Simulation summary

r²SCAN+rVV10 gives a free-standing (211) film of 5 cation layers cut from antipolar orthorhombic (Pbca) Hf0.5Zr0.5O2 (indexed on a 10.0 × 5.2 × 5.1 Å cell, Hf and Zr in alternate planes, in-plane lattice relaxed, with areas as cut, bare) (remark: not checked against measurements) a distance between cation planes 1 and 2, counting from the side with the higher vacuum potential of 2.988 Å, a distance between cation planes 2 and 3, counting from the side with the higher vacuum potential of 2.982 Å, a distance between cation planes 3 and 4, counting from the side with the higher vacuum potential of 2.982 Å and a distance between cation planes 4 and 5, counting from the side with the higher vacuum potential of 2.990 Å.